Simulation summary

When cleavage of Si-O in Si(C$_{6}$H$_{5}$)(OH)$_{2}$-OSiH$_{3}$ by the HF/H$_{3}$O⁺ pair in water, Si(C$_{6}$H$_{5}$)(OH)$_{2}$-OSiH$_{3}$ being a cluster model of either a low-k film or a silane monolayer (3 extra explicit H2O, [preassociated etchant] = 1 M, associative mechanism) is calculated with ωB97M-V/SMD//B3LYP-D4 (remark: this method missed its lab check), the overall free-energy barrier ΔG‡ (25 °C, largest climb from the reactants or any earlier minimum) is 53.4 kJ mol⁻¹ and the log₁₀(k$_{TST}$/s⁻¹) per bond (25 °C, [preassociated etchant] = 1 M) is 3.4. When Si-N bond breaking by OH⁻(aq) in SiBN modeled as a SiF$_{3}$-NHBH$_{2}$ cluster (microsolvated by 3 extra waters, 1 mol/L etchant, associative route) is calculated with PBE0-D3(BJ)/SMD//B3LYP-D4 (remark: this method missed its lab check; ωB97M-V's Si-N barriers are far below those from measured etch rates), the overall free-energy barrier ΔG‡ (25 °C, largest climb from the reactants or any earlier minimum) is 88.9 kJ mol⁻¹ and the log10 k (Eyring, per bond, k in s⁻¹, 25 °C, 1 M etchant) is -2.8. When Si-O bond breaking by HF(aq) in SiO$_{2}$ modeled as a Si(OH)$_{2}$F-OSiH$_{3}$ cluster (6 additional explicit water molecules, 1 M etchant, associative pathway, not the lowest path found) is calculated with ωB97M-V/C-PCM//B3LYP-D4 (remark: this method missed its lab check), the overall free-energy barrier ΔG‡ (25 °C, largest climb from the reactants or any earlier minimum) is 45.6 kJ mol⁻¹. When the aqueous oxidation of the Si-Ge bond of Si(GeH3)(OH)2-GeH3 (a cluster model of SiGe) by H2O2 (4 further explicit waters, etchant at 1 mol/L, multistep oxidation) is calculated with LC-ωPBE-D3(BJ)/SMD//B3LYP-D4 (remark: this method missed its lab check; ωB97M-V's barriers for Ge and SiGe are far above those from measured etch rates), the overall free-energy barrier ΔG‡ (25 °C, largest climb from the reactants or any earlier minimum) is 99.9 kJ mol⁻¹ and the log10 k (Eyring, per bond, k in s⁻¹, 25 °C, 1 M etchant) is -4.7. When the aqueous cleavage of the Ti-N bond of Ti(OOH)(OH)2-NHTi(OH)3 (a cluster model of titanium nitride in peroxide) by HF2⁻ (3 addl. explicit H2O, 1 M etchant, alt. path (not lowest found), ligand association at the metal first) is calculated with PBE0-D3(BJ)/SMD//B3LYP-D4 (remark: this method missed its lab check; the metal has fewer neighbors than in many solids, so may react far more easily than its film; the metal may hold too few waters; ωB97M-V's barriers on metals are below measured ones; forms with a further bridge, which can be much lower, were left out), the overall free-energy barrier ΔG‡ (25 °C, largest climb from the reactants or any earlier minimum) is 31.0 kJ mol⁻¹. When the aqueous cleavage of the In-O bond of In(OH)2(H2O)-OSi(OH)3 (a cluster model of a silicate of In) by H2O2 (keeping its O-O bond) (3 further explicit waters, etchant at 1 mol/L, a path on which the metal first binds the new group) is calculated with ωB97M-V/SMD//B3LYP-D4 (remark: this method missed its lab check; a structure keeps a stray imaginary mode; the metal has fewer neighbors than in many solids, so may react far more easily than its film; the metal may hold too few waters; ωB97M-V's barriers on metals are below measured ones; forms with a further bridge, which can be much lower, were left out), the overall free-energy barrier ΔG‡ (25 °C, largest climb from the reactants or any earlier minimum) is 42.8 kJ mol⁻¹ and the log10 k (Eyring, per bond, k in s⁻¹, 25 °C, 1 M etchant) is 5.3. When the aqueous cleavage of the Si-H bond of Si(OH)-H on an edge of a ten-atom cage cut from silicon and capped with H, as on a (100) face (a cluster model of silicon) by water (helped by NH3) (microsolvated by 3 extra waters, 1 mol/L etchant, associative route) is calculated with ωB97M-V/SMD//B3LYP-D4 (remark: this method missed its lab check; rough, as its top isn't a saddle), the overall free-energy barrier ΔG‡ (25 °C, largest climb from the reactants or any earlier minimum) is 74.1 kJ mol⁻¹, the log10 k (Eyring, per bond, k in s⁻¹, 25 °C, 1 M etchant) is -0.2 and the log k$_{2}$ (Eyring, per bond, k$_{2}$ in M⁻¹ s⁻¹, 25 °C, infinite dilution) is -0.2. We ran ωB97M-V/C-PCM//B3LYP-D4 on the aqueous cleavage of the Si-H bond of Si-H on the dimer of a nine-atom cage cut from Si(100) and capped with H (a cluster model of silicon) by HF with H3O⁺ (3 further explicit waters, etchant at 1 mol/L, its parts already together, direct path with no adduct) (remark: this method missed its lab check) and found that its overall free-energy barrier ΔG‡ (25 °C, largest climb from the reactants or any earlier minimum) is 155.5 kJ mol⁻¹ and its log₁₀(k$_{TST}$/s⁻¹) per bond (25 °C, [preassociated etchant] = 1 M) is -14.4.